First-principles data

YIrSi3 (I4mm)
functional: r²SCAN
free-carrier plasma frequency: 4.2 eV
RMS Fermi speed: 0.69 ×10⁶ m/s
Fermi-level density of states g(EF) summed over spin: 0.24 per eV per atom
λ: 0.41
electron-phonon coupling parameter for transport: 0.40
energy below which phonons contribute 50% of the transport coupling constant λtr: 16 meV

BaRhPdSn2 (P4/nmm)
functional: PBEsol + spin-orbit coupling
free-carrier plasma frequency: 3.8 eV
RMS Fermi speed: 0.53 ×10⁶ m/s
logarithmic average phonon frequency ω_log: 9.5 meV
α²F(ω)/ω-weighted RMS phonon energy: 12 meV
λ⟨ω²⟩: 49 meV²
phonon energy at which the cumulative electron-phonon coupling λ(ω) reaches half its total: 9.4 meV

Sc5Sb4Te (I4/m)
functional: r²SCAN
free-carrier plasma frequency: 3.2 eV
RMS Fermi speed: 0.61 ×10⁶ m/s
Fermi-level density of states g(EF) summed over spin: 0.26 per eV per atom
λ: 0.14
electron-phonon coupling parameter for transport: 0.18
energy below which phonons contribute 50% of the transport coupling constant λtr: 23 meV

Sr2ZnSn3 (P63/mmc)
functional: PBEsol + spin-orbit coupling
free-carrier plasma frequency: 1.5 eV
RMS Fermi speed: 0.43 ×10⁶ m/s
logarithmic average phonon frequency ω_log: 8.6 meV
α²F(ω)/ω-weighted RMS phonon energy: 11 meV
λ⟨ω²⟩: 22 meV²
phonon energy at which the cumulative electron-phonon coupling λ(ω) reaches half its total: 8.5 meV

SrNi2Si (Pmmn)
functional: r²SCAN
free-carrier plasma frequency: 4.1 eV
RMS Fermi speed: 0.59 ×10⁶ m/s
Fermi-level density of states g(EF) summed over spin: 0.33 per eV per atom
λ: 0.16
electron-phonon coupling parameter for transport: 0.16
energy below which phonons contribute 50% of the transport coupling constant λtr: 20 meV

Nd5Sb3 (P63/mcm)
functional: r²SCAN
free-carrier plasma frequency: 2.8 eV
RMS Fermi speed: 0.32 ×10⁶ m/s
Fermi-level density of states g(EF) summed over spin: 0.88 per eV per atom
λ: 0.43
electron-phonon coupling parameter for transport: 0.48
energy below which phonons contribute 50% of the transport coupling constant λtr: 10 meV

BaMg2Ge2 (I4/mmm)
functional: r²SCAN
a-axis plasma energy: 1.9 eV
Drude plasma energy ħω_p in the c direction: 1.9 eV

ZrAs2 (zirconium diarsenide) (Pnma)
functional: r²SCAN
free-carrier plasma frequency: 1.8 eV
RMS Fermi speed: 0.45 ×10⁶ m/s
Fermi-level density of states g(EF) summed over spin: 0.12 per eV per atom
λ: 0.15
electron-phonon coupling parameter for transport: 0.15
energy below which phonons contribute 50% of the transport coupling constant λtr: 21 meV

TiCu2P (I41/amd)
functional: r²SCAN
a-axis plasma energy: 3.3 eV
Drude plasma energy ħω_p in the c direction: 2.7 eV

C15 Laves phase BaPd2 (Fd-3m)
functional: r²SCAN
free-carrier plasma frequency: 2.0 eV
RMS Fermi speed: 0.40 ×10⁶ m/s
logarithmic average phonon frequency ω_log: 8.4 meV
α²F(ω)/ω-weighted RMS phonon energy: 10 meV
λ⟨ω²⟩: 14 meV²
phonon energy at which the cumulative electron-phonon coupling λ(ω) reaches half its total: 9.6 meV

Hf3AlN (Cmcm)
functional: r²SCAN
free-carrier plasma frequency: 3.9 eV
RMS Fermi speed: 0.46 ×10⁶ m/s
Fermi-level density of states g(EF) summed over spin: 0.47 per eV per atom
λ: 0.39
electron-phonon coupling parameter for transport: 0.43
energy below which phonons contribute 50% of the transport coupling constant λtr: 15 meV

CaAu2 (Imma)
functional: PBEsol + spin-orbit coupling
free-carrier plasma frequency: 5.1 eV
RMS Fermi speed: 0.81 ×10⁶ m/s
logarithmic average phonon frequency ω_log: 6.9 meV
α²F(ω)/ω-weighted RMS phonon energy: 11 meV
λ⟨ω²⟩: 30 meV²
phonon energy at which the cumulative electron-phonon coupling λ(ω) reaches half its total: 6.2 meV

Sc3Se2S2 (C2/m)
functional: r²SCAN
free-carrier plasma frequency: 3.1 eV
RMS Fermi speed: 0.53 ×10⁶ m/s
logarithmic average phonon frequency ω_log: 22 meV
α²F(ω)/ω-weighted RMS phonon energy: 26 meV
λ⟨ω²⟩: 150 meV²
phonon energy at which the cumulative electron-phonon coupling λ(ω) reaches half its total: 24 meV

Y2RhIrAl (Imm2)
functional: PBEsol + spin-orbit coupling
a-axis plasma energy: 4.3 eV
ħω_p,b: 2.3 eV
Drude plasma energy ħω_p in the c direction: 2.0 eV

Hf2Se (P63/mmc)
functional: PBEsol + spin-orbit coupling
free-carrier plasma frequency: 2.3 eV
RMS Fermi speed: 0.33 ×10⁶ m/s
Fermi-level density of states g(EF) summed over spin: 0.38 per eV per atom
λ: 0.24
electron-phonon coupling parameter for transport: 0.26
energy below which phonons contribute 50% of the transport coupling constant λtr: 12 meV

NbNiAs (Pnma)
functional: r²SCAN
free-carrier plasma frequency: 2.1 eV
RMS Fermi speed: 0.43 ×10⁶ m/s
logarithmic average phonon frequency ω_log: 17 meV
α²F(ω)/ω-weighted RMS phonon energy: 20 meV
λ⟨ω²⟩: 44 meV²
phonon energy at which the cumulative electron-phonon coupling λ(ω) reaches half its total: 18 meV